DFT results

According to r2SCAN+rVV10, RbSnH (P21/m, #11) has a highest zone-centre vibrational wavenumber excluding the longitudinal-optical (LO) shift of 1540 cm⁻¹, a Raman scattering efficiency of the strongest peak in the 120–400 cm⁻¹ range of 6658.1 10⁻⁹ per cm and steradian, a peak area of the strongest Raman mode in the 120–400 cm⁻¹ region normalized to the area of the entire spectrum of 27 % and a total Raman scattering efficiency in the 120–400 cm⁻¹ range (excluding LO modes) of 11912.5 10⁻⁹ per cm and steradian. According to linear response in r2SCAN, ErCu2In (Fm-3m, #225) has an electron-phonon coupling constant λ of 0.35.